First-principles data

* monoclinic Li3VO4 in P2/c: PBE magnetic moment 0.00 Bohr magnetons per atom
* tetragonal Cs2S in P42/mnm: r2SCAN+rVV10 magnetic moment 0.00 Bohr magnetons per atom
* Zr6Sb2As in P-62m: r2SCAN magnetic moment 0.00 Bohr magnetons per atom
* skutterudite NiP3: r2SCAN magnetic moment 0.00 Bohr magnetons per atom
* trigonal Mg2CrRuO6 in P-31c: r2SCAN+rVV10 magnetic moment 0.00 Bohr magnetons per atom
* triclinic LiAgTe2F10 in P-1: HSE06+D3 magnetic moment 0.00 Bohr magnetons per atom
* Fe2SnS4 in Cmmm: r2SCAN magnetic moment 0.00 Bohr magnetons per atom
* monoclinic CH3BF2 in P21/m: r2SCAN+D4 magnetic moment 0.00 Bohr magnetons per atom
* Ba3Al2Sn2 in Immm: r2SCAN magnetic moment 0.00 Bohr magnetons per atom
* Nb2Ru5SnB2 in P4/mbm: PBE magnetic moment 0.00 Bohr magnetons per atom
* wurtzite MgS in P63mc: HSEsol magnetic moment 0.00 Bohr magnetons per atom
* orthorhombic YPd2 in Imma: PBE magnetic moment 0.00 Bohr magnetons per atom
* Li10Tl2S7 in P3m1: r2SCAN+rVV10 magnetic moment 0.00 Bohr magnetons per atom
* tetragonal OsGaGe in P4/nmm: r2SCAN magnetic moment 0.00 Bohr magnetons per atom
* monoclinic Zn2GaSbN4 in Pc: r2SCAN+D4 magnetic moment 0.00 Bohr magnetons per atom
* C2H5S2Cl9 in P1: r2SCAN+D3 magnetic moment 0.00 Bohr magnetons per atom
* vanthoffite (Na6Mg(SO4)4): r2SCAN+rVV10 magnetic moment 0.00 Bohr magnetons per atom
* monoclinic RhI2Cl in C2/m: r2SCAN+rVV10 magnetic moment 0.00 Bohr magnetons per atom
* Be2NBr in Pna21: PBE magnetic moment 0.00 Bohr magnetons per atom
* tetragonal La4O5Te in I-4: r2SCAN magnetic moment 0.00 Bohr magnetons per atom
* monoclinic LiGd2MoO6 in C2/m: r2SCAN magnetic moment 0.00 Bohr magnetons per atom
* hexagonal BaCuAs in P-6m2: r2SCAN magnetic moment 0.00 Bohr magnetons per atom
* cubic In2ZrCl6 in Fm-3m: PBE magnetic moment 0.00 Bohr magnetons per atom
* KAgHgSe2 in Cmc21: r2SCAN+rVV10 magnetic moment 0.00 Bohr magnetons per atom
* hexagonal FeRu in P63/mmc: PBE magnetic moment 0.00 Bohr magnetons per atom
* face-centered cubic Rb: r2SCAN magnetic moment 0.00 Bohr magnetons per atom
* Hf3Co4NiB2 in P4/mbm: r2SCAN magnetic moment 0.32 Bohr magnetons per atom
* tetragonal Cs5CuSe3 in I4/mcm: PBE magnetic moment 0.00 Bohr magnetons per atom
* cubic Pa4OsTe3 in Im-3m: r2SCAN magnetic moment 1.06 Bohr magnetons per atom
* hexagonal KZn4SbO7 in P63mc: r2SCAN magnetic moment 0.00 Bohr magnetons per atom
* tetragonal Mn3CuP2 in P-4m2: r2SCAN magnetic moment 0.66 Bohr magnetons per atom
* PdTeCl in C2/m: r2SCAN+rVV10 magnetic moment 0.00 Bohr magnetons per atom